{"compound": "2H-tungsten diselenide", "space_group": "P6_3/mmc", "system": "K interstitial", "method": "DD-RSH-CAM + a hydrogenic model with r2SCAN's band mass", "remark": "a lower state may be missing; this method missed its lab check", "donor level (1+/0) above Ev [eV]": 1.45, "donor level (1+/0) below Ec [eV]": 0.06}
{"compound": "IGZO (InGaZnO4)", "space_group": "P2/m", "system": "substitutional S on the O site, cation-ordered structure, O site coordinated by 3 In + 1 Zn (mean distance 2.12 Å), total magnetic moment 0 μB for q = +4 and 1 μB for q = +3", "method": "HISS", "remark": "it has rearranged away from the named sites; one charge is never the lowest (negative U); an unsure charge correction; this method missed its lab check", "transition level (4+/3+) above Ev [eV]": 2.72, "transition level (4+/3+) below Ec [eV]": 1.33}
{"compound": "hafnium dioxide (HfO2)", "space_group": "P4_2/nmc", "system": "substitutional Al on the Hf site", "method": "DD-RSH-CAM", "remark": "this method missed its lab check", "transition level (1+/1-) above Ev [eV]": 2.21, "transition level (1+/1-) below Ec [eV]": 5.10}
{"compound": "N on O's site in amorphous In-Ga oxide (In:Ga = 2:1)", "system": "at an O site originally bonded to Ga at 1.92 Å, Ga at 1.93 Å, In at 2.12 Å, In at 2.17 Å", "method": "HSE06", "remark": "a learned potential made the glass; not checked against measurements, and a related check on crystals missed; one site in one model", "transition level (1+/1-) above Ev [eV]": 1.58}
{"compound": "Sn_S point defect in suspended monolayer 1T-HfS2", "method": "r2SCAN+rVV10 with spin–orbit coupling", "remark": "such values missed their lab check", "double acceptor level (1-/2-) above Ev [eV]": 2.15, "double acceptor level (1-/2-) below Ec [eV]": -0.59, "ε(-1/-2) vs. vacuum [eV]": -4.49}
{"compound": "AlIn3As4", "space_group": "P-43m", "system": "substitutional Ti on the In site, ordered alloy", "method": "r2SCAN+rVV10 with HSE06 band edges", "remark": "spin-orbit coupling matters here, and is left out; less sure for a partly filled d or f shell; this method missed its lab check", "donor level (1+/0) above Ev [eV]": 0.70, "donor level (1+/0) below Ec [eV]": 0.33}
{"compound": "beta-silicon nitride", "space_group": "P6_3/m", "system": "Rh interstitial, lowest-energy configuration for each charge state", "method": "HSE06", "remark": "not checked against measurements", "acceptor level (0/1-) above Ev [eV]": 3.87, "shift per unit pressure of the (0/-1) defect level measured from the valence band edge, ET − EV [meV/GPa]": -3, "pressure coefficient of the energy separation from the (0/-1) level up to the CBM [meV/GPa]": 17}
{"compound": "diamond (carbon)", "system": "substitutional N atom, lowest-energy configuration for each charge state", "method": "HSE06", "acceptor level (0/1-) above Ev [eV]": 4.61, "shift per unit pressure of the (0/-1) defect level measured from the valence band edge, ET − EV [meV/GPa]": 5, "pressure coefficient of the energy separation from the (0/-1) level up to the CBM [meV/GPa]": 0}
{"compound": "Dy2O3", "space_group": "Ia-3", "system": "Ca on Dy's site, on the 8a site with 6 O neighbours at a mean 2.28 Å", "method": "DD-RSH-CAM", "remark": "a lower state may be missing; a charge may not be stable; the carriers may be the host's own; the host's gap may be too wide; this method missed its lab check; 4f levels left out", "double donor level (2+/1+) above Ev [eV]": 1.28, "double donor level (2+/1+) below Ec [eV]": 5.46, "donor level (1+/0) above Ev [eV]": 1.32, "donor level (1+/0) below Ec [eV]": 5.42}
{"compound": "Ta on W's site in free-standing monolayer 2H-WS2", "method": "r2SCAN+rVV10", "remark": "such values missed their lab check", "acceptor level (0/1-) above Ev [eV]": 0.55, "acceptor level (0/1-) below Ec [eV]": 1.43, "ε(0/-1) vs. vacuum [eV]": -5.41}
{"compound": "corundum (aluminium oxide)", "system": "substitutional Br on the O site, net spin moment: 0 μB for charge +1, 1 μB for charge 0", "method": "HISS", "remark": "one charge is never the lowest (negative U); this method missed its lab check", "donor level (1+/0) above Ev [eV]": 8.78, "donor level (1+/0) below Ec [eV]": 0.66}
{"compound": "tetragonal perovskite lead titanium oxide", "system": "substitutional N on the O site, 2c Wyckoff site, 2 Ti neighbors, mean distance 1.97 Å", "method": "HSE06", "remark": "the host's gap is unsure; not checked against measurements", "triple donor level (3+/2+) above Ev [eV]": 0.39, "triple donor level (3+/2+) below Ec [eV]": 2.75, "transition level (2+/1-) above Ev [eV]": 0.80, "transition level (2+/1-) below Ec [eV]": 2.34}
{"compound": "hexagonal gallium(III) nitride", "system": "substitutional W on the Ga site, net spin moment: 1 μB for charge +2, 2 μB for charge +1", "method": "DD-r2SCAN", "double donor level (2+/1+) above Ev [eV]": 2.03, "double donor level (2+/1+) below Ec [eV]": 1.66}
{"compound": "single Sn atom adsorbed on a suspended h-BN monolayer", "method": "rev-vdW-DF2", "remark": "such values missed their lab check", "double donor level (2+/1+) above Ev [eV]": -1.82, "ε(+2/+1) vs. vacuum [eV]": -7.79, "donor level (1+/0) above Ev [eV]": 0.67, "ε(+1/0) vs. vacuum [eV]": -5.30, "acceptor level (0/1-) above Ev [eV]": 4.12, "ε(0/-1) vs. vacuum [eV]": -1.85}
{"compound": "2H-MoS2", "space_group": "P63/mmc", "system": "Nb on Mo's site", "method": "r2SCAN+rVV10 with HSE06 band edges + a hydrogenic model with r2SCAN's band mass", "remark": "less sure for a partly filled d or f shell; this method missed its lab check", "acceptor level (0/1-) above Ev [eV]": 0.09, "acceptor level (0/1-) below Ec [eV]": 1.39}
{"compound": "zinc-blende SiGe", "system": "substitutional Cd on the Si site, ordered compound, not a random alloy, M_tot(q = -1) = 1 μB, M_tot(q = -2) = 0 μB", "method": "HSE06", "double acceptor level (1-/2-) above Ev [eV]": 0.55, "double acceptor level (1-/2-) below Ec [eV]": 0.54}
{"compound": "monoclinic arsenic(III) selenide", "space_group": "P2_1/c", "system": "F interstitial", "method": "DD-RSH-CAM", "remark": "a lower state may be missing; this method missed its lab check", "transition level (1+/1-) above Ev [eV]": 0.85, "transition level (1+/1-) below Ec [eV]": 1.34}
{"compound": "3C-silicon carbide", "system": "Fe interstitial", "method": "r2SCAN with HSE06 band edges + a polaron self-interaction correction", "remark": "a lower state may be missing; less sure for a partly filled d or f shell; a charge may not be stable", "double donor level (2+/1+) above Ev [eV]": 1.41, "double donor level (2+/1+) below Ec [eV]": 0.82, "donor level (1+/0) above Ev [eV]": 1.45, "donor level (1+/0) below Ec [eV]": 0.78}
{"compound": "WO3", "space_group": "P21/c", "system": "interstitial Mg", "method": "HSE06", "remark": "a lower state may be missing; a less sure level; the host's gap is unsure; this method missed its lab check", "double donor level (2+/1+) above Ev [eV]": 2.99, "double donor level (2+/1+) below Ec [eV]": 0.12}
{"compound": "wurtzite aluminum nitride", "space_group": "P6_3mc", "system": "substitutional Pt on the Al site", "method": "r2SCAN with HSE06 band edges", "remark": "spin-orbit coupling matters here, and is left out; less sure for a partly filled d or f shell; the host's gap may be too narrow", "double donor level (2+/1+) above Ev [eV]": 0.85, "double donor level (2+/1+) below Ec [eV]": 4.75, "donor level (1+/0) above Ev [eV]": 1.81, "donor level (1+/0) below Ec [eV]": 3.79, "acceptor level (0/1-) above Ev [eV]": 3.02, "acceptor level (0/1-) below Ec [eV]": 2.58}
{"compound": "platinum ad-atom on a single freestanding sheet of 2H-phase MoTe2", "method": "r2SCAN+rVV10 with spin–orbit coupling", "remark": "the same atoms are lower as another defect; such values missed their lab check", "acceptor level (0/1-) above Ev [eV]": 1.32, "acceptor level (0/1-) below Ec [eV]": -0.29, "ε(0/-1) vs. vacuum [eV]": -3.62}
{"compound": "m-zirconium oxide", "system": "Al interstitial", "method": "r2SCAN with HSE06 band edges + a polaron self-interaction correction", "remark": "a lower state may be missing; a charge may not be stable; the host's gap may be too narrow", "triple donor level (3+/2+) above Ev [eV]": 4.19, "triple donor level (3+/2+) below Ec [eV]": 1.02}
{"compound": "wurtzite beryllia", "system": "substitutional Zr on the Be site", "method": "r2SCAN with HSE06 band edges", "remark": "less sure for a partly filled d or f shell; the host's gap may be too narrow", "donor level (1+/0) above Ev [eV]": 6.42, "donor level (1+/0) below Ec [eV]": 3.15}
{"compound": "an adatom of Al on free-standing monolayer 2H-MoSe2", "method": "r2SCAN+rVV10", "remark": "depends on the cell's size; such values missed their lab check", "donor level (1+/0) above Ev [eV]": 1.17, "donor level (1+/0) below Ec [eV]": 0.40, "ε(+1/0) vs. vacuum [eV]": -4.41}
{"compound": "alpha-germanium monotelluride", "space_group": "R3m", "system": "substitutional Li on the Ge site", "method": "HSE06 + a hydrogenic model with r2SCAN's band mass", "remark": "spin-orbit coupling matters here, and is left out; this method missed its lab check", "acceptor level (0/1-) above Ev [eV]": 0.00, "acceptor level (0/1-) below Ec [eV]": 0.73}
{"compound": "an extra Cu atom in amorphous HfAl2O5", "system": "mean over cells' lowest sites", "method": "DD-PBE0 on r2SCAN geometries", "remark": "not checked against measurements; a learned potential made the glass; a charge between them is left out, as it didn't stay on the guest", "transition level (1+/1-) above Ev [eV]": 5.19}
{"compound": "β-gallia", "system": "substitutional Pd on the Ga site, lowest-energy configuration for each charge state", "method": "HSE06", "remark": "not checked against measurements", "donor level (1+/0) above Ev [eV]": 2.41, "shift per unit pressure of the (+1/0) defect level measured from the valence band edge, ET − EV [meV/GPa]": 19, "pressure coefficient of the energy separation from the (+1/0) level up to the CBM [meV/GPa]": 27}
{"compound": "magnesia (MgO)", "space_group": "Fm-3m", "system": "substitutional Au on the Mg site", "method": "DD-RSH-CAM", "remark": "spin-orbit coupling matters here, and is left out; less sure for a partly filled d or f shell; the host's gap may be too wide; this method missed its lab check", "acceptor level (0/1-) above Ev [eV]": 4.65, "acceptor level (0/1-) below Ec [eV]": 3.88, "double acceptor level (1-/2-) above Ev [eV]": 8.15, "double acceptor level (1-/2-) below Ec [eV]": 0.37}
{"compound": "Al7BN8", "space_group": "Cm", "system": "substitutional Y on the Al site, chemically ordered alloy, 4b site, 4 N neighbors, mean bond length 1.90 Å", "method": "G₀W₀@r2SCAN + r2SCAN relaxation energies", "remark": "the carriers may be the host's own; less sure for a partly filled d or f shell; the host's gap may be too narrow; not converged with the cell's size; not checked against measurements", "transition level (2+/0) above Ev [eV]": 1.37}
{"compound": "O-site N in amorphous In-Ga mixed oxide ([In]:[Ga] = 1:1)", "system": "threefold O site in the pristine host, with Ga at 1.83 Å and In at 2.09 and 2.10 Å", "method": "HSE06", "remark": "a learned potential made the glass; not checked against measurements, and a related check on crystals missed; one site in one model; includes a lasting rearrangement of the glass", "transition level (1+/1-) above Ev [eV]": 1.35}
{"compound": "atomic Ru incorporated interstitially in silicon-rich a-SiN:H ([H] = 13 at.%)", "system": "energetically preferred site of each cell, arithmetic mean over cells", "method": "r²SCAN", "remark": "not checked against measurements; the glass is a bond-switching model; a charge between them is left out, as it didn't stay on the guest; inside a band", "transition level (4+/2+) above Ev [eV]": -0.59}
{"compound": "HZO (HfZrO4)", "space_group": "Cmmm", "system": "F interstitial", "method": "DD-RSH-CAM", "remark": "a lower state may be missing; the guest may have taken a host atom's site; this method missed its lab check", "transition level (1+/1-) above Ev [eV]": 2.85, "transition level (1+/1-) below Ec [eV]": 3.60}